Calculated properties

## CuRuAl₂ (space group P4/mmm), 2/2 SL
HSE06 results
mean density of states in a window of roughly ±0.4 eV centred on E_F: 0.212 states/eV per atom